Simulation summary

Ag4CdGe2S7 (Cc), holes / r²SCAN with spin–orbit coupling (remark: The undoped crystal's own electrons and holes change the coefficient by 10 μV/K or more up to 10¹⁸ per cm³ at 900 K, and the second set's often at heavier doping and lower temperature too. Those values hang on the gap, and on giving electrons and holes the same relaxation time. r2SCAN usually makes a gap too narrow. HSE06 gives these bands a gap of 1.85 eV) / Seebeck coefficient S at room temperature and doping concentration 1e+18 cm⁻³ 594 μV K⁻¹ / Seebeck coefficient S at room temperature and doping concentration 1e+19 cm⁻³ 397 μV K⁻¹ / Seebeck coefficient S at room temperature and doping concentration 1e+20 cm⁻³ 203 μV K⁻¹ / Seebeck coefficient S at room temperature and doping concentration 1e+21 cm⁻³ 50 μV K⁻¹
CaFe2O4-type strontium scandate, at 300 K / DFT-r2SCAN / Λ_median of heat-carrying phonons 26 nm / median group velocity of heat-carrying phonons 3.8 km s⁻¹ / median phonon lifetime (heat-carrying modes) 7.4 ps